Computed values

Within ωB97M-V//ωB97X-D3(BJ), the gas-phase ligand-exchange reaction VOCl3 + Si2H6 → VH(O)Cl2 + SiH3SiH2Cl (remark: not checked against measurements) is found to have a heat of reaction ΔH at 298 K of 33.4 kJ mol⁻¹, a Δ_rG(100 °C, 1 bar) of 22.1 kJ mol⁻¹, a Δ_rG(200 °C, 1 bar) of 19.3 kJ mol⁻¹, a Δ_rG(300 °C, 1 bar) of 16.5 kJ mol⁻¹ and a Δ_rG(400 °C, 1 bar) of 13.7 kJ mol⁻¹. Within CCSD(T)//ωB97X-D3(BJ), the gas-phase ligand-exchange reaction GeCl4 + SiH(CH3)3 → GeHCl3 + SiCl(CH3)3 (remark: not checked against measurements) is found to have a heat of reaction ΔH at 298 K of -54.4 kJ mol⁻¹. the gas-phase reaction Ni(tmeda)Cl2 → Ni(CH3N(CH2)CH2CH2N(CH3)CH3)Cl + HCl (tmeda: tetramethylethylenediamine) was studied in CCSD(T)//PBE0-D3(BJ) (remark: not checked against measurements; the program warned about an electronic state; a ground state's spin is unsure), where its ΔH_rxn at 298 K equals 239.1 kJ mol⁻¹. Within r2SCAN-D4//ωB97X-D3(BJ), the gas-phase reaction of CuI with HCl giving the oxidative-addition product CuHClI (remark: the same calculation in ωB97M-V missed its lab check on transition metals' reaction enthalpies; a species has a lower, rearranged form; the path may end in a higher isomer of the product; a species is a high-lying triplet, not what would really form) is found to have a heat of reaction ΔH at 298 K of 88.8 kJ mol⁻¹. Within PW6B95-D3(BJ)//ωB97X-D3(BJ), the gas-phase ligand exchange TaI5 + Al(C2H5)3 → Ta(C2H5)I4 + Al(C2H5)2I (remark: not checked against measurements) is found to have a heat of reaction ΔH at 298 K of -45.1 kJ mol⁻¹. Within ωB97M-V//PBE0-D3(BJ), the gas-phase reaction S(OEt)2 → S(OH)(OEt) + C2H4 (remark: not checked against measurements) is found to have a heat of reaction at 298 K (ΔH, negative if exothermic) of 70.6 kJ mol⁻¹, a ΔG_rxn at 298 K and 1 bar of 22 kJ mol⁻¹, a ΔG_rxn at 500 K and 1 bar of -13 kJ mol⁻¹ and a ΔG_rxn at 700 K and 1 bar of -48 kJ mol⁻¹. Within ωB97M-V//ωB97X-D3(BJ), the reaction Al(CH3)2Cl(g) + SiHCl3(g) → Al(SiCl3)(CH3)2(g) + HCl(g) (remark: not checked against measurements) is found to have a heat of reaction ΔH at 298 K of 162.6 kJ mol⁻¹, a Δ_rG(100 °C, 1 bar) of 167.7 kJ mol⁻¹, a Δ_rG(200 °C, 1 bar) of 170.1 kJ mol⁻¹, a Δ_rG(300 °C, 1 bar) of 172.4 kJ mol⁻¹ and a Δ_rG(400 °C, 1 bar) of 174.8 kJ mol⁻¹. Within PW6B95-D3(BJ)//ωB97X-D3(BJ), the gas-phase ligand exchange Cu(dmap)2 + BH3 → CuH(dmap) + BH2OCH(CH2N(CH3)2)(CH3) (dmap: 1-dimethylamino-2-propoxide) (remark: not checked against measurements) is found to have a heat of reaction ΔH at 298 K of -55.8 kJ mol⁻¹. the gas-phase reaction Ir(C2H4)2Cp → Ir(C2H4)Cp + C2H4 was studied in r2SCAN+rVV10//PBE0-D3(BJ) (remark: not checked against measurements), where its ΔH_rxn at 298 K equals 213.2 kJ mol⁻¹. Within ωB97M-V//ωB97X-D3(BJ), the gas-phase reaction WOCl4 + CH3OH → WO(CH3O)Cl3 + HCl (remark: this method missed its lab check on transition metals' reaction enthalpies) is found to have a heat of reaction ΔH at 298 K of -37.7 kJ mol⁻¹, a Δ_rG(100 °C, 1 bar) of -33.1 kJ mol⁻¹, a Δ_rG(200 °C, 1 bar) of -31.6 kJ mol⁻¹, a Δ_rG(300 °C, 1 bar) of -30.2 kJ mol⁻¹ and a Δ_rG(400 °C, 1 bar) of -28.9 kJ mol⁻¹. Within PBE0-D3(BJ)//ωB97X-D3(BJ), the gas-phase reaction WCl5 + cyclo[OSiH2OSiH2] → W(OSiH2OSiH2Cl)Cl4 (second reactant: a molecular model of a siloxane ring of two Si; surface modeled: silica) (remark: not checked against measurements; strong spin-orbit coupling is left out) is found to have a heat of reaction ΔH at 298 K of -160.5 kJ mol⁻¹. Within rev-vdW-DF2//PBE0-D3(BJ), the gas-phase reaction Zr(N(CH3)2)4 → Zr(N(CH3)2)3 + N(CH3)2 (remark: not checked against measurements) is found to have a ΔH_rxn at 298 K of 351.5 kJ mol⁻¹.